First-principles data

Calculations on La3AlC (space group Pm-3m) with SCAN yield a density of 5.37 g/cm³ and a states at Fermi level of 0.63 per eV per atom.
Calculations on Ag2 Ba2 Bi2 Pb1 Te4 (space group P-3m1) with r²SCAN+rVV10 yield a volume of 36 Å³/atom.
With r²SCAN+rVV10, we obtain for S7 Sb1 Sc2 (space group C2) a volume of 23 Å³/atom.
Calculations on Au2 Ge1 Mo1 O6 (space group P-1) with r²SCAN+rVV10 yield a volume of 14 Å³/atom.
With r²SCAN+U+rVV10, we obtain for Bi2 Fe1 O5 (space group P4/nmm) a volume of 16 Å³/atom.
With r2SCAN, we obtain for K2 Mo3 Na2 O12 V1 (space group P4mm) (nonmagnetic calculation) a density of 4.73 g/cm³, a cohesive energy of 5.24 eV/atom and a states at Fermi level of 0.20 per eV per atom.
With r²SCAN+U, we obtain for Mo1 O6 V1 Y2 (space group R3) a net magnetic moment of 0.0 μB/atom.
Calculations on Nb2 O7 Sm2(3 3 1) surface (space group Fd-3m) with r2SCAN (remark: perhaps lowered by a distortion) yield a surface energy of 1.1 J/m2.
Calculations on Fe2Ru3Ge (space group R-3m) with r2SCAN yield a net magnetic moment of 0.7 μB/atom.
With HSE06, we obtain for In1 Na1 O4 Sn1 (space group Pnma) a net magnetic moment of 0.0 μB/atom.
Calculations on Ca1 O5 Ru1 Si1 (space group C2/c) with r2SCAN yield a volume of 12 Å³/atom.
With r²SCAN+U, we obtain for Cl8 Na2 Ni3(20-25) surface (space group R-3m) a surface energy of 0.3 J/m2.
Calculations on Ba3 Mo2 O7 (space group I4/mmm) with r²SCAN+U yield a density of 6.58 g/cm³ and an energy above competing phases of -9 meV/atom.
Calculations on MoPt2-type CrNi2 (space group Immm) with PBEsol yield a formation energy of 0.0 eV/atom.
With r2SCAN, we obtain for Au1 In1 Te2 (space group I-42m) a bulk modulus of 19 GPa.
With r²SCAN+U, we obtain for CoGa2O5 (space group Pnnm) (remark: the magnetic order is undecided) a net magnetic moment of 0.1 μB/atom.
Calculations on Y3Cu4 (space group Immm) with r2SCAN yield a formation energy of -0.2 eV/atom.
Calculations on HfHO (space group P-4m2) with r2SCAN yield a formation energy of -2.1 eV/atom.
With r2SCAN, we obtain for Nb1 Si2 Zr1 (space group P-1) a volume of 17 Å³/atom.
With r²SCAN+U+rVV10, we obtain for O2 Pb1 Ti1 (space group C2/m) a volume of 16 Å³/atom.
Calculations on Al3 Mn1 Ru2 (space group P-3m1) with r2SCAN yield a shear modulus of 113 GPa and a Young's modulus of 280 GPa.
With r2SCAN, we obtain for Fe1 Mn1 Si2 (space group P21) a density of 6.11 g/cm³, an energy above competing phases of 37 meV/atom, a cohesive energy of 4.60 eV/atom and a states at Fermi level of 0.50 per eV per atom.
With r2SCAN, we obtain for Mn1 Pd8 (space group C2/m) a net magnetic moment of 0.7 μB/atom.
Calculations on Ga2 Mn2 O5 (space group P63/mmc) with r²SCAN+U yield a largest atomic moment of 3.95 μB, a magnetisation of 0.00 T and a lead of parallel spins over the best other order of -140.2 meV per magnetic atom.